1. CHNH<sub>2</sub>(ads) on TiSi<sub>2</sub>(021) (C49 structure, Si termination, a < c < b): optB88-vdW//rev-vdW-DF2 (remark: the same calculation in rev-vdW-DF2 missed its lab check) formation energy relative to CH<sub>4</sub>(g), NH<sub>3</sub>(g) and H<sub>2</sub>(g) 0.90 eV
2. SiHN(CH3)2 adsorbed on Si-terminated tetragonal WSi2(112): rev-vdW-DF2 (remark: this method missed its lab check; the surface itself rearranges) formation energy ΔE<sub>f</sub> with respect to gaseous CH<sub>4</sub>, NH<sub>3</sub>, SiH<sub>4</sub> and H<sub>2</sub> 0.27 eV
3. F interstitial in an amorphous Ga-Zn mixed oxide (Ga:Zn = 1:5 by moles of metal), fluoride site at q = -1, F–Zn bond lengths 1.93 and 1.99 Å, Fermi level at the CBM, referenced to ½F<sub>2</sub>: HSE06 (relaxed in HSE06) (remark: a learned potential made the glass; not checked against measurements; one site in one model) formation energy of the defect in the -1 charge state -3.44 eV
4. CH<sub>2</sub>C(C)OH/Cu(111): r²SCAN+rVV10//rev-vdW-DF2 (remark: the same calculation in rev-vdW-DF2 missed its lab check) formation energy relative to CH<sub>4</sub>(g), H<sub>2</sub>O(g) and H<sub>2</sub>(g) 5.47 eV
5. one Cl atom replacing one O atom in amorphous In-Ga oxide (In:Ga atomic ratio 1:1), mean over sites, Fermi level at the conduction band minimum, against ½Cl<sub>2</sub> and ½O<sub>2</sub>: HISS (remark: a learned potential made the glass; not checked against measurements) formation energy of the defect in the +1 charge state 2.56 eV
6. OH/β-Mo<sub>2</sub>N(001) (mixed Mo/N termination): rev-vdW-DF2 (remark: this method missed its lab check) formation energy with H<sub>2</sub>O(g) and H<sub>2</sub>(g) as reference states -1.01 eV
7. Co(CH<sub>3</sub>N(CH<sub>3</sub>)CH<sub>2</sub>CHN(CH<sub>3</sub>)CH<sub>3</sub>) adsorbed at the (111) face of CoSi<sub>2</sub> with Si termination: r²SCAN+rVV10//rev-vdW-DF2 (remark: the same calculation in rev-vdW-DF2 missed its lab check) formation energy taking Co(s), CH<sub>4</sub>(g), NH<sub>3</sub>(g) and H<sub>2</sub>(g) as the reference states 4.71 eV
8. amorphous InGaZnO<sub>4</sub> (quenching rate = 3 K/ps) with one O atom replaced by F, E<sub>F</sub> = E<sub>CBM</sub>, chemical potentials from ½F<sub>2</sub> and ½O<sub>2</sub>, O site with bonds of 1.85 Å to Ga, 1.96 Å to Zn, and 2.16 and 2.38 Å to In before substitution: HISS (remark: a learned potential made the glass; not checked against measurements; one site in one model) formation energy of the defect in the +1 charge state 0.33 eV
9. chlorine-on-oxygen substitutional defect in amorphous indium-gallium-zinc oxide (In:Ga:Zn molar ratio of 2:2:1), on a threefold O site with Ga (1.82, 1.86 Å) and Zn (1.95 Å) neighbors in the defect-free host, Fermi energy at the conduction band edge, with respect to ½Cl<sub>2</sub> and ½O<sub>2</sub>: DFT (r2SCAN) (remark: a learned potential made the glass; not checked against measurements; one site in one model) formation energy of the defect in the +1 charge state 1.81 eV
10. tailed-C7 adsorbed on Rh(111), tailed-C7: a ring of six bare carbon atoms with a seventh on it: rev-vdW-DF2 (remark: this method missed its lab check) formation energy with CH<sub>4</sub>(g) and H<sub>2</sub>(g) as reference states 13.04 eV
11. O vacancy near the interface of HfO<sub>2</sub>/SiO<sub>2</sub> on Si(110), 2.2 Å into the amorphous SiO2 from interface 2, the first interface of SiO2 with HfO2, at a site bonded to 1 Hf + 1 Si, Fermi level at the VBM of Si, against O2 molecules: DFT (r2SCAN) (remark: one site in one model; not checked against measurements) formation energy, charge state +2 8.27 eV, formation energy, charge state +1 7.02 eV, formation energy, charge state 0 6.20 eV
12. O interstitial in an amorphous In-Ga mixed oxide (In:Ga = 2:1 by moles of metal), ε<sub>F</sub> at the CBM, chemical potential from ½O<sub>2</sub>, site with a peroxo group for q = 0, binding Ga (1.86 Å) and In (2.17 Å) through one O, and two In (2.22, 2.52 Å) through the other: DFT (r2SCAN) (remark: a learned potential made the glass; not checked against measurements, and a related check on crystals missed; a single hole may be bound too weakly; one site in one model; includes a lasting rearrangement of the glass; a lower form of another sort isn't counted; the holes would rather be in the valence band) formation energy of the defect in the -1 charge state 0.61 eV
13. interstitial hydrogen near the interface of SiO<sub>2</sub> with Si<sub>0.75</sub>Ge<sub>0.25</sub>(110) pseudomorphically strained to Si, 0.6 Å into the Si0.75Ge0.25 from interface 2, bonded to 1 O at charge +1, bonded to 1 Si at charge -1, Fermi level at the VBM of Si0.75Ge0.25, against H2 molecules: hybrid DFT (HSE06) (remark: one site in one model; its depth differs with its charge; not checked against measurements) formation energy, charge state +1 0.61 eV
14. CHCC/Ni(111): optB88-vdW//rev-vdW-DF2 (remark: the same calculation in rev-vdW-DF2 missed its lab check) formation energy with CH<sub>4</sub>(g) and H<sub>2</sub>(g) as reference states 4.43 eV
15. TaF adsorbed on Si-terminated TaSi2(10-12): r²SCAN+rVV10//rev-vdW-DF2 (remark: the same calculation in rev-vdW-DF2 missed its lab check) E<sub>form</sub> (ref. Ta(s), HF(g), H<sub>2</sub>(g)) -1.83 eV
16. cyclic fragment cyclo[CH<sub>2</sub>CHCHCHCHCHCHCH] on the Si-terminated PtSi(011) slab (cell axes b < a < c): rev-vdW-DF2 (remark: this method missed its lab check) formation energy with CH<sub>4</sub>(g) and H<sub>2</sub>(g) as reference states 7.57 eV